First-principles data

crystal, space group, system, theory, remark, result
c-silicon, -, "O_i–N_Si pair, charge -1, C1 symmetry, local vibrational mode: the highest of 4, an asymmetric Si-O-Si stretch", r²SCAN, -, fractional contribution of the defect's oxygen atom to the kinetic energy of the mode 0.80; fractional contribution to the mode kinetic energy from a Si neighbour 1.62 Å away from the O of the defect 0.12; fractional contribution to the mode kinetic energy from a Si neighbour 1.64 Å away from the O of the defect 0.08; angle of the mode eigenvector to a ⟨111⟩ axis at the defect's oxygen atom 4 deg
ordered Hf0.5Zr0.5O2, Pc, "H_i–Y_Hf pair, polar orthorhombic phase, Hf and Zr in alternate (001) planes, charge 0, C1 symmetry, local vibrational mode: the highest of 2, mainly a stretch of O-H", r²SCAN, -, fractional contribution of the defect's hydrogen atom to the kinetic energy of the mode 0.94; squared amplitude of the normalised mass-weighted eigenvector on one O atom at a distance of 0.97 Å from the defect H 0.06
4H-SiC, P63mc, "interstitial O next to interstitial O, 4H polytype, charge 0, Cs symmetry, local vibrational mode: the 3rd highest of 4, mostly of atoms other than the defect's O and O", r²SCAN, may lie within the host's longitudinal optical band, fractional contribution to the mode kinetic energy from a C neighbour 1.39 Å away from the O of the defect 0.76; mode kinetic energy fraction on the larger contributor of 2 nearby Si atoms 0.09; fraction of the mode's kinetic energy on a nearby Si atom (smaller contribution of 2 such atoms) 0.09
hexagonal gallium nitride, -, "H_i–Be_Ga pair, charge 0, C3v symmetry, local vibrational mode: the 5th highest of 5, 2-fold degenerate, in a phonon gap", r²SCAN, -, fractional contribution of the defect's beryllium atom to the kinetic energy of the mode 0.25; KE(N)/KE(mode) for N at 1.70 Å from defect Be (higher ratio of 2 such atoms) 0.15; squared amplitude of the normalised mass-weighted eigenvector on one N atom at a distance of 1.71 Å from the defect Be 0.15; mode kinetic energy fraction on N at 1.70 Å from the defect Be atom (lower value of 2 such neighbors) 0.15; fractional contribution of the defect's hydrogen atom to the kinetic energy of the mode 0.05
monoclinic hafnium oxide, -, "Si_Hf–C_O pair, charge -2, at a 4-fold site of O, C1 symmetry, local vibrational mode: the highest of 2, mainly a stretch of O-Si", r²SCAN, -, squared amplitude of the normalised mass-weighted eigenvector on one O atom at a distance of 1.67 Å from the defect Si 0.74; fractional contribution of the defect's silicon atom to the kinetic energy of the mode 0.14; squared amplitude of the normalised mass-weighted eigenvector on one O atom at a distance of 1.79 Å from the defect Si 0.03
zinc-blende Si0.5Ge0.5, F-43m, "C_i defect, an ordered alloy, charge +1, C2v symmetry, local vibrational mode: the 4th highest of 4, in a phonon gap", r²SCAN, -, fractional contribution of the defect's carbon atom to the kinetic energy of the mode 0.80; angle of the mode eigenvector to a ⟨110⟩ axis at the defect's carbon atom 0 deg
zincite (zinc oxide), -, "H_i–S_O pair, charge +1, Cs symmetry, local vibrational mode: the highest of 4 found about its light atoms, mainly a stretch of O-H", r²SCAN, further local modes may be missing, fractional contribution of the defect's hydrogen atom to the kinetic energy of the mode 0.94; squared amplitude of the normalised mass-weighted eigenvector on one O atom at a distance of 0.98 Å from the defect H 0.06; angle between the c axis and the displacement of the defect H atom 14 deg
beta-silicon nitride, P63/m, "H_i–C_Si pair, charge +1, C1 symmetry, local vibrational mode: the 2nd highest of 5, mainly a stretch of N-C", r²SCAN, -, fractional contribution of the defect's carbon atom to the kinetic energy of the mode 0.59; squared amplitude of the normalised mass-weighted eigenvector on one N atom at a distance of 1.37 Å from the defect C 0.22; fractional contribution of the defect's hydrogen atom to the kinetic energy of the mode 0.04; squared amplitude of the normalised mass-weighted eigenvector on one N atom at a distance of 1.40 Å from the defect C 0.03; squared amplitude of the normalised mass-weighted eigenvector on one N atom at a distance of 1.41 Å from the defect C 0.02; angle between the c axis and the displacement of the defect C atom 85 deg